DFT results

Calculations on Al2SeSCl2 [Pm] (+2.4% uniaxial strain along [010], other dimensions held) with G0W0+BSE yield an electron–hole binding energy of the lowest direct excitonic state of 0.545 eV, a lowest optically allowed excitonic transition energy of 5.365 eV, a 589 nm reflectivity of 10.89 % and an index of refraction at 589 nm of 1.985. With G0W0+BSE, we obtain for beta-quartz GeO2 an electron–hole binding energy of the lowest direct excitonic state of 0.937 eV and a BSE refractive index at 589 nm of 1.613. Experiment gives GeO2 (amorphous) a refractive index of 1.6 (glass). Calculations on C3H9ClSi [#11] (+3% equibiaxial strain in (100), other strain components zero) with HSE06+BSE yield an electron–hole binding energy of the lowest direct excitonic state of 1.644 eV, a lowest optically allowed excitonic transition energy of 5.497 eV and a BSE refractive index at 589 nm of 1.667. With G0W0+BSE, we obtain for V2O5 [P-1] an electron–hole binding energy of the lowest direct excitonic state of 1.203 eV, a lowest optically allowed excitonic transition energy of 3.429 eV and a BSE refractive index at 589 nm of 2.309. In the lab, V2O5 (Pmmn) shows a refractive index of 2.42. Calculations on C7H3AtN4 [P21] (at 1.5 GPa) with HSE06+BSE yield an electron–hole binding energy of the lowest direct excitonic state of 0.680 eV. With HSE06+BSE, we obtain for CaSc2SiO6 [Cc] an electron–hole binding energy of the lowest direct excitonic state of 1.290 eV, a lowest optically allowed excitonic transition energy of 5.004 eV and a BSE refractive index at 589 nm of 1.908. Calculations on PbMgAsO4F [#15] with HSE06+BSE yield an electron–hole binding energy of the lowest direct excitonic state of 0.731 eV and a BSE refractive index at 589 nm of 2.068. With HSE06+BSE, we obtain for scheelite-type CaMoO4 [I41/a] (at 2 GPa) an electron–hole binding energy of the lowest direct excitonic state of 1.372 eV, a lowest optically allowed excitonic transition energy of 3.975 eV and a BSE refractive index at 589 nm of 2.092. Experiment gives CaMoO4 (powellite, I41/a) at ambient pressure a refractive index of 2. With HSE06+BSE, we obtain for RbKCdO2 [#107] an electron–hole binding energy of the lowest direct excitonic state of 1.351 eV, a lowest optically allowed excitonic transition energy of 2.326 eV and a strong-absorption onset (α = 10 μm⁻¹) of 2.212 eV.